{"formula": "(100)-oriented CePt2Si2 surface", "sg": "P4/nmm", "case": "6.3 Å thick film", "xc": "GGA-PBEsol", "mean nearest-neighbour distance [Å]": 2.532, "separation of the film's two opposite outermost atomic planes [Å]": 4.443, "separation of the closest pair of atoms [Å]": 2.353}
{"formula": "(10-10)-oriented Cs3NbAl2C3 surface", "sg": "P-62m", "case": "16.1 Å thick film", "xc": "GGA-PBE", "remark": "doubtful: the cells may differ in a second way, such as a distortion that only some of them made, so their differences needn't come from the stated change", "mean nearest-neighbour distance [Å]": 2.503, "separation of the film's two opposite outermost atomic planes [Å]": 22.77, "separation of the closest pair of atoms [Å]": 1.872}
{"formula": "BiSbTe3", "sg": "Immm", "case": "(100) surface, 4.6 Å film", "xc": "GGA-PBE", "mean nearest-neighbour distance [Å]": 2.835, "separation of the film's two opposite outermost atomic planes [Å]": 5.733, "separation of the closest pair of atoms [Å]": 2.762}
{"formula": "(11-20)-oriented Cd2ZnTe3 surface", "sg": "P3m1", "case": "6.9 Å thick film", "xc": "GGA-PBE", "mean nearest-neighbour distance [Å]": 2.730, "separation of the film's two opposite outermost atomic planes [Å]": 5.099, "separation of the closest pair of atoms [Å]": 2.614}
{"formula": "perovskite MgGeO3", "sg": "Pnma", "case": "(100) surface, 10.3 Å film", "xc": "GGA-PBEsol", "mean nearest-neighbour distance [Å]": 1.888, "separation of the film's two opposite outermost atomic planes [Å]": 9.784, "separation of the closest pair of atoms [Å]": 1.796}
{"formula": "NiSi", "case": "(100) slab, thickness ~8 Å, Ge replacing the outermost Si atoms", "xc": "GGA-PBEsol", "mean nearest-neighbour distance [Å]": 2.296, "z_max − z_min of the atomic positions [Å]": 7.109, "nearest-neighbour distance from a substitution site to the rest of the slab [Å]": 2.390}
{"formula": "BO2N", "sg": "Pmm2", "case": "atomically thin sheet, 3-layer stack", "xc": "PBE+D3(BJ)", "mean nearest-neighbour distance [Å]": 1.442, "z_max − z_min of the atomic positions [Å]": 13.70, "average spacing between adjacent layers [Å]": 5.537}
{"formula": "(010)-oriented ordered Hf0.5Ti0.5Si2 surface", "sg": "Amm2", "case": "7.2 Å thick film", "xc": "GGA-PBE", "mean nearest-neighbour distance [Å]": 2.498, "separation of the film's two opposite outermost atomic planes [Å]": 6.031, "separation of the closest pair of atoms [Å]": 2.371}
{"formula": "(100)-oriented Al2B3N5 surface", "sg": "C2", "case": "12.5 Å thick film", "xc": "GGA-PBEsol", "mean nearest-neighbour distance [Å]": 1.585, "separation of the film's two opposite outermost atomic planes [Å]": 11.48, "separation of the closest pair of atoms [Å]": 1.443}
{"formula": "(100)-oriented ordered In0.4Ga0.6Sb surface", "sg": "Imm2", "case": "8.9 Å thick film", "xc": "r2SCAN meta-GGA", "mean nearest-neighbour distance [Å]": 2.685, "separation of the film's two opposite outermost atomic planes [Å]": 7.519, "separation of the closest pair of atoms [Å]": 2.638}
{"formula": "(100)-oriented Si5CGe4 surface", "sg": "Imm2", "case": "7.5 Å thick film", "xc": "GGA-PBEsol", "mean nearest-neighbour distance [Å]": 2.186, "separation of the film's two opposite outermost atomic planes [Å]": 6.914, "separation of the closest pair of atoms [Å]": 1.810}
{"formula": "(11-20)-oriented RhCo surface", "sg": "R-3m", "case": "7.8 Å thick film", "xc": "GGA-PBEsol", "mean nearest-neighbour distance [Å]": 2.449, "separation of the film's two opposite outermost atomic planes [Å]": 6.413, "separation of the closest pair of atoms [Å]": 2.371}
{"formula": "PdTaNbSe6", "sg": "Cm", "case": "atomically thin sheet, 1L", "xc": "rVV10", "mean nearest-neighbour distance [Å]": 2.569, "z_max − z_min of the atomic positions [Å]": 3.966, "a-axis length [Å]": 3.422, "lattice parameter b [Å]": 19.22}
{"formula": "(100)-oriented ordered MgSe0.4Te0.6 surface", "sg": "C2/m", "case": "9.2 Å thick film", "xc": "r2SCAN meta-GGA", "mean nearest-neighbour distance [Å]": 2.713, "separation of the film's two opposite outermost atomic planes [Å]": 10.11, "separation of the closest pair of atoms [Å]": 2.547}
{"formula": "(10-10)-oriented ordered Mg0.5Zn0.5O surface", "sg": "R-3m", "case": "5.2 Å thick film", "xc": "GGA-PBEsol", "mean nearest-neighbour distance [Å]": 1.912, "separation of the film's two opposite outermost atomic planes [Å]": 6.123, "separation of the closest pair of atoms [Å]": 1.749}
{"formula": "TiMoSi2", "sg": "Pmn21", "case": "(100) surface, 5.9 Å film", "xc": "r2SCAN meta-GGA", "mean nearest-neighbour distance [Å]": 2.444, "separation of the film's two opposite outermost atomic planes [Å]": 4.128, "separation of the closest pair of atoms [Å]": 2.396}
{"formula": "(100)-oriented ordered Zr0.5Ti0.5O2 surface", "sg": "I-4m2", "case": "5.8 Å thick film", "xc": "GGA-PBEsol", "mean nearest-neighbour distance [Å]": 1.890, "separation of the film's two opposite outermost atomic planes [Å]": 4.841, "separation of the closest pair of atoms [Å]": 1.743}
{"formula": "SnGeSeTe", "sg": "R3m", "case": "(010) surface, 6.3 Å film", "xc": "GGA-PBEsol", "mean nearest-neighbour distance [Å]": 2.638, "separation of the film's two opposite outermost atomic planes [Å]": 4.195, "separation of the closest pair of atoms [Å]": 2.556}
{"formula": "(100)-oriented VCoSi surface", "sg": "Pnma", "case": "11.8 Å thick film", "xc": "GGA-PBEsol", "mean nearest-neighbour distance [Å]": 2.308, "separation of the film's two opposite outermost atomic planes [Å]": 11.56, "separation of the closest pair of atoms [Å]": 2.212}
{"formula": "CoPI", "sg": "Pca21", "case": "sheet, 2 layers", "xc": "rev-vdW-DF2", "remark": "doubtful: the cells may differ in a second way, such as a distortion that only some of them made, so their differences needn't come from the stated change", "mean nearest-neighbour distance [Å]": 2.243, "average spacing between adjacent layers [Å]": 8.460}
{"formula": "3R-TaS2", "sg": "R3m", "case": "atomically thin sheet, 4-layer stack", "xc": "PBE+D3(BJ)", "mean nearest-neighbour distance [Å]": 2.468, "z_max − z_min of the atomic positions [Å]": 21.06, "average spacing between adjacent layers [Å]": 5.972}
{"formula": "(110)-oriented Li2LuIn surface", "sg": "Fm-3m", "case": "4.8 Å thick film", "xc": "GGA-PBE", "mean nearest-neighbour distance [Å]": 2.970, "separation of the film's two opposite outermost atomic planes [Å]": 4.160, "separation of the closest pair of atoms [Å]": 2.961}
{"formula": "GaAl3PAs3", "sg": "Cm", "case": "(010) surface, 4.0 Å film", "xc": "GGA-PBE", "mean nearest-neighbour distance [Å]": 2.371, "separation of the film's two opposite outermost atomic planes [Å]": 2.589, "separation of the closest pair of atoms [Å]": 2.304}
{"formula": "(110)-oriented MnNi2Si surface", "sg": "Fm-3m", "case": "4.0 Å thick film", "xc": "GGA-PBE", "mean nearest-neighbour distance [Å]": 2.396, "separation of the film's two opposite outermost atomic planes [Å]": 2.576, "separation of the closest pair of atoms [Å]": 2.363}